compound, space group, system, theory, remark, result
unsupported (011) nanosheet comprising 8 cationic layers of orthorhombic Pca21-Hf0.5Zr0.5O2, -, "polar axis c, Hf and Zr in alternate planes, at -3% biaxial strain, bare, faces named by its polarization as cut", HSE06 on r²SCAN+rVV10 geometries, "not checked against measurements; the film left that phase as it relaxed, and what it became depends on the search", "(E_slab − N·E_bulk)/(2A), with E_bulk at the same strain as the slab 1.124 J m-2; energy relative to the unstrained bulk monoclinic (P21/c) phase 450.8 meV per cation; vacuum level difference between the polar faces (positive minus negative) 0.00 eV"
NiBa2Si3, "P-62m, hexagonal", geometry optimized at the r²SCAN level, HSE06, -, "ρλ along the a axis at constant λ 104 ×10⁻¹⁶ Ω m²; ρ₀λ product along c (constant mean free path approximation) 13.0 ×10⁻¹⁶ Ω m²; product of bulk resistivity and electron mean free path ρ_0λ (constant λ, conductivity averaged over directions) 31.3 ×10⁻¹⁶ Ω m²"
the reaction MoO2Br2* + AlH2* → AlH2Br* + MoO2Br* on Mo(110), -, -, harmonic transition-state theory on r²SCAN+rVV10//rev-vdW-DF2, "the same calculation in rev-vdW-DF2 missed its lab check on barriers; only an estimate, as no saddle converged", "log10 of the forward rate constant in s⁻¹ at 200 °C, per site at unit coverages 3.4; log10 of the forward rate constant in s⁻¹ at 300 °C, per site at unit coverages 4.9; log10 of the forward rate constant in s⁻¹ at 400 °C, per site at unit coverages 6.0; log10(k_rev/s⁻¹) at 300 °C, per site at unit coverages 6.7"
adsorbed AlHF2 on Al/Ni-terminated NiAl(110), -, -, rev-vdW-DF2, this method missed its lab check, "adsorption energy E_ads (negative = bound) -1.90 eV; E_f [reference phases: Al(s), HF(g), H2(g)] -4.11 eV"
bixbyite indium oxide, -, "(O_i–O_i) defect complex, charge +1, spin 1/2, about C1 symmetry, nucleus: O with 1 O at 1.33 Å and 2 In at 2.20 to 2.31 Å, part of the defect and with the most spin", PBEsol on HSE06 geometries, -, ¹⁷O Fermi contact term -21.6 MHz; electron–nuclear dipolar coupling constant T for ¹⁷O (A∥ = A_iso + 2T) -80.0 MHz; ¹⁷O quadrupolar coupling constant C_Q 12.2 MHz; local spin population from Voronoi analysis 0.465 electrons
gallium nitride, -, "P_Ga center, defects of charge +2, no scattering by free electrons or holes, mean over crystal directions", PBEsol (partly with r²SCAN force constants) + T-matrix and Boltzmann transport, the same calculation in r2SCAN missed its lab check on dopants that give free carriers; the defect's scattering is probably a little low, "κ_ph (T = 300 K, n_def = 1 × 10¹⁷ cm⁻³) 224 W m⁻¹ K⁻¹; lattice thermal conductivity at room temperature for a defect concentration of 1 × 10¹⁸ cm⁻³ 221 W m⁻¹ K⁻¹; lattice thermal conductivity at room temperature for a defect concentration of 1 × 10¹⁹ cm⁻³ 201 W m⁻¹ K⁻¹; k_ph (300 K, defect conc. 1e20 cm⁻³) 140 W m⁻¹ K⁻¹; phonon heat conductivity for 1 × 10²¹ defects per cubic centimeter at room temperature 69.2 W m⁻¹ K⁻¹"
Al3V, I4/mmm, "interstitial V, D022 structure", r²SCAN + defect scattering theory, "not checked against measurements; only the initial slope, as a whole at.% may add far less; may not be converged with the cell's size; a host atom left its site as it relaxed", "direction-averaged residual resistivity per atomic percent in the dilute limit 417 μΩ cm per at.%; specific residual resistivity along the a axis (dilute limit) 510 μΩ cm per at.%; residual resistivity increase per at.% of defects along [001], dilute limit 230 μΩ cm per at.%"
amorphous SiO2 surface with 4.1 OH groups per nm², -, "band of the symmetric C-H stretch of CH3 bonded to O (2 modes per cell) at the reacting site after the step O-H* + SiPh(OMe)3 → O-SiPh(OMe)2* + MeOH, cell area 1.5 nm²", PBEsol, "not checked against measurements; one small patch, and a learned potential made the glass; the product may have lower forms; rough, from few k-points", sum of the two in-plane components of the infrared intensity per cell 67 km/mol
hydrogen interstitial defect in amorphous In-Ga-Zn oxide of metal composition In:Ga:Zn = 1:3:2, -, "charge state q = +1, hydroxyl with r(O–Ga) = 1.88 Å, r(O–Zn) = 1.97, 2.39 Å and r(H···O) = 2.07 Å to the next O", r2SCAN, a learned potential made the glass; this method's wavenumbers just missed their lab check, harmonic O-H stretching frequency 3465 1/cm; length of the O–H bond 0.981 angstrom; Bader atomic charge of H 0.62 e
gas-phase reaction SnCl2 + HCOOH → Sn(HCOO)Cl + HCl, -, -, PW6B95-D3(BJ)//ωB97X-D3(BJ), -, 298 K reaction enthalpy 2.8 kJ mol⁻¹
α-AlF3(01-12) with one extra AlF3 formula unit, -, "reaction Al* + 3 F* + 2 CH4(g) → AlF(CH3)2(g) + 2 HF(g) at the added Al atom (originally bonded to 5 F), 1.92 nm² surface cell", ωB97M-V//r²SCAN+rVV10, r2SCAN+rVV10 missed its lab check on which materials etch, total reaction energy per atom removed 6.99 eV
rutile (titanium dioxide), -, "Ag_Ti center, total magnetic moment 1 μB for q = 0 and 0 μB for q = -1, metastable configuration at q = 0", r²SCAN + one-dimensional multiphonon theory with HSE06 coupling, "the spin is unsure; the carrier changes its orbital on the way; depends on the cell's size; from an extrapolated curve; such values missed their lab check badly, and real capture can be far faster", "direct NMP electron capture cross section, 300 K, charge state 0 4.5e-20 cm²"